Crystal	Symmetry	Method	Remark	Computed band-gap energy [eV]
trigonal UInTlCl6	P-31c	DFT-HSE06	-	2.69
tetragonal Ir3RhCa2P4	P-4m2	DFT-HSE06	-	0.00
tetragonal Pa4ErO10	I4/m	DFT-HSE06	4f levels left out	0.28
monoclinic SnCaI4	C2/m	DFT-HSE06	-	2.80
cubic Cr2BeS4	Fd-3m	DFT-HSE06	-	2.17
rhombohedral InGeTe3	R-3	GW (G0W0 from r2SCAN)	-	1.23
monoclinic In2RbCsCl4	P2/m	DFT-HSE06	-	3.30
trigonal CoLa6Ge2S14	P3	DFT-HSE06	-	2.80